Simulation summary

Cu(hfac)(vtms) adsorbed on Al/Cu-terminated θ-CuAl2(101) (hfac: hexafluoroacetylacetonate, vtms: vinyltrimethylsilane, SiC5H12) was studied in detailed balance with unit sticking on rev-vdW-DF2 (remark: this method missed its lab check on binding energies; some starts fell apart, so it may be short-lived), where its common logarithm of the desorption rate coefficient k_des in s⁻¹ at 200 °C equals -4.1, its common logarithm of the desorption rate coefficient k_des in s⁻¹ at 300 °C equals -0.2 and its common logarithm of the desorption rate coefficient k_des in s⁻¹ at 400 °C equals 2.5.